Calculated properties

| Crystal | Symmetry | Case | Theory | Remark | Result |
|---|---|---|---|---|---|
| α-Al2O3 | R-3c | Mn on Al's site | r2SCAN with HSE06 band edges | this method missed its lab check on levels | 0–0 transition energy for hole capture starting from charge state -1 4.26 eV; relaxation energy E_rel (hole capture, initial charge -1) 1.46 eV; average phonon energy ⟨ħω⟩ for hole trapping at a defect of charge -1 72 meV; HR factor S, lower limit (h⁺ capture, charge state -1) 20.2; classical barrier ΔE_b for non-radiative hole capture in the -1 charge state 1.33 eV; spectral width of the emission at room temperature (h⁺ capture, initial q = -1) 0.81 eV |
| OSG (SiCOH) with one methyl group per Si atom (modeled as Si22C22O33H66) | - | one H2O molecule, min.-energy site, 1 cell, d(center–nearest atom) = 2.04 Å in pristine glass, min. contact d(H···O) = 1.90 Å | rev-vdW-DF2 on r2SCAN+rVV10 geometries | not checked against measurements; the glass is a bond-switching model | E_sol (vs. free gas, < 0 if bound) -0.48 eV |
| rock-salt MgO with 1 Be for Mg in 16 formula units | - | (111) film at 0% biaxial strain, space group R3m, pseudocubic axes a ≤ b ≤ c | LDA | not checked against measurements | cell length a 4.146 Å; b lattice parameter 4.146 Å; lattice parameter c 4.146 Å; cell volume per formula unit 17.82 Å³; maximum deviation from 90° of the angles between lattice vectors 0.2 degrees |
| α-cristobalite SiO2(101) with 4.9 single silanols per nm² | - | band of the antisymmetric Mo-Cl stretch of Cl bonded to Mo (one mode per cell) at the reacting site before the step O-MoCl4* + H2O → O-MoCl3(OH)* + HCl (earlier: MoCl5 binds at O-H and loses Cl as HCl), 1.6 nm² cell | PBEsol | - | mean bond length ⟨r⟩ of the stretching bonds 2.236 Å |